Simulation summary

[HSE06 on r2SCAN geometries] low-density amorphous structure of InGaZnO4 at 5.24 grams per cubic centimetre, Ga atom (bonded to 4 O; 3.96 Å from the defect) at interstitial H (charge -1; as H on metal; nearest metals In at 1.9 Å, In at 2.1 Å, Ga at 3.1 Å, Zn at 3.3 Å and Zn at 3.5 Å) (remark: such values missed their lab check; a learned potential made the glass; usually not the lowest form at this charge): ⁷¹Ga C_Q = -13.8 MHz
[r2SCAN] non-crystalline In–Ga–Zn oxide with [In]:[Ga]:[Zn] = 2:1:1, Ga atom (bonded to 4 O at 1.83 to 1.87 Å), defect-free, quenched sample 1 (remark: such values missed their lab check; a learned potential made the glass): ⁷¹Ga C_Q = 14.4 MHz, electric-field-gradient (EFG) asymmetry η = 0.53
[HSE06 on r2SCAN geometries] amorphous Ga2O3, Ga atom (bonded to 5 O; 3.27 Å from the defect) at an O vacancy (charge +2; the missing O was bonded to 3 Ga; nearest metals Ga at 2.2 Å, Ga at 2.3 Å, Ga at 2.7 Å, Ga at 3.3 Å and Ga at 3.8 Å) (remark: such values missed their lab check; a learned potential made the glass): ⁷¹Ga C_Q = 7.8 MHz